DFT results

Calculations on Al(CH3CH(CH2)CH3)3 adsorbed on Al/Ni-terminated NiAl(110) precovered with 1.8 CH2CHCH2 per nm² (supercell area of 1.64 nm²) with rev-vdW-DF2 yield a minimum bond length from adsorbed-species aluminum to surface nickel of 2.59 Å, a nearest-neighbor distance from adsorbate Al to surface Al of 2.71 Å, a minimum bond length from adsorbed-species carbon to surface aluminum of 2.25 Å, a longest Al-C bond length in the adsorbate of 2.28 Å and a longest C-C bond length in the adsorbate of 1.55 Å.